LDA predicts that CoNi<sub>3</sub>Ge<sub>2</sub>Si<sub>2</sub> [Pm] has a DOS within ~0.4 eV of E<sub>F</sub> of 0.338 states/eV per atom.
GGA-PBE gives the ordered Cd<sub>0.5</sub>Zn<sub>0.5</sub>Te (11-20) surface [P3m1] (thickness t = 6.8 Å) an EA of 3.59 eV.
GGA-PBEsol predicts that the ordered Ta<sub>0.5</sub>Nb<sub>0.5</sub>C (110) surface [P4/mmm] (thickness t = 6.6 Å) (remark: doubtful) has a DOS within ~0.2 eV of E<sub>F</sub> of 0.423 states/eV per atom.
GGA-PBEsol predicts that the Bi<sub>Si</sub> defect in MoGeSi [I4mm] (1 of 9 replaced) has a DOS within ~0.4 eV of E<sub>F</sub> of 0.220 states/eV per atom.
GGA-PBE gives the RuNiSi<sub>2</sub> (001) surface [P2<sub>1</sub>] (thickness t = 9.1 Å) (remark: doubtful: it includes the strain energy of another functional's geometry) a surface energy σ of 1.82 J m⁻².
r²SCAN gives ordered InP<sub>0.5</sub>Sb<sub>0.5</sub> [P3m1] a theoretical energy gap of 0.00 eV.
GGA-PBEsol gives the AlW<sub>2</sub> (001) surface [Fmmm] (thickness t = 19.6 Å) a theoretical energy gap of 0.00 eV.
GGA-PBEsol gives the RuCo<sub>5</sub> (100) surface [C2/m] (thickness t = 18.3 Å) a largest single-site spin moment (m<sub>max</sub>) of 1.725 μ_B.